optB86b-vdW on r2SCAN geometries run on tetragonal TiAl3 (space group #139), Ir dissolved, element-rich limits at μ_i = μ_i(pure element) or where a vacancy formation energy reaches zero, other compounds neglected (remark: the same calculation in r2SCAN missed its lab check; this route is in doubt) finished: equilibrium activation energy of diffusion by Al vacancies, from its most stable site (Ti-rich) = 2.83 eV, equilibrium activation energy of diffusion by Al vacancies, from its most stable site (Al-rich) = 4.47 eV
RPBE on r2SCAN geometries run on cubic Al3Sc (space group #221), Si dissolved, element-rich limits at μ_i = μ_i(pure element) or where a vacancy formation energy reaches zero, other compounds neglected (remark: the same calculation in r2SCAN missed its lab check) finished: equilibrium activation energy of diffusion by Al vacancies, from its most stable site (Al-rich) = 2.19 eV, equilibrium activation energy of diffusion by Al vacancies, from its most stable site (Sc-rich) = 1.60 eV
PBEsol on r2SCAN geometries run on CuAl2 (space group I4/mcm), dissolved W, rich limits set by the pure elements or spontaneous vacancies, ignoring other compounds (remark: the same calculation in r2SCAN missed its lab check) finished: equilibrium activation energy of diffusion by Al vacancies, from its most stable site (Cu-rich) = 2.18 eV, equilibrium activation energy of diffusion by Al vacancies, from its most stable site (Al-rich) = 2.54 eV
r²SCAN run on cubic NiAl (space group #221), Pt dissolved, element-rich limits at μ_i = μ_i(pure element) or where a vacancy formation energy reaches zero, other compounds neglected (remark: this method missed its lab check; this route is in doubt) finished: equilibrium activation energy of diffusion by Al vacancies, from its most stable site (Ni-rich) = 2.98 eV, equilibrium activation energy of diffusion by Al vacancies, from its most stable site (Al-rich) = 6.14 eV